When silicon phosphorus zinc oxide glass (P/(Si+P+Zn) = 0.2, Zn/(Si+P+Zn) = 0.18) is calculated with r²SCAN+rVV10 (remark: a learned potential made the glass), the harmonic heat capacity at 100 K is 0.265 J/(g K), the harmonic heat capacity at 150 K is 0.398 J/(g K), the harmonic heat capacity at 200 K is 0.509 J/(g K), the harmonic heat capacity at 250 K is 0.600 J/(g K), the harmonic heat capacity at 300 K is 0.677 J/(g K) and the harmonic heat capacity at 400 K is 0.793 J/(g K).
When non-crystalline Zr–W–Al (67 at.% Zr, 28 at.% W and 5 at.% Al) is calculated with DFT-r2SCAN (remark: a learned potential made the glass; some cells are partly ordered; not converged), the 300 K thermopower is 2.1 μV/K.
When amorphous Sb22Ag9Te69 is calculated with r²SCAN with HSE06's shift (remark: a learned potential made the glass), the index of refraction (n) for 1550 nm light is 5.101.
When boron strontium silicon oxide glass (Sr/(B+Sr+Si) = 0.27, Si/(B+Sr+Si) = 0.24) is calculated with DFT-r2SCAN (remark: a learned potential made the glass), the static relative permittivity is 6.771.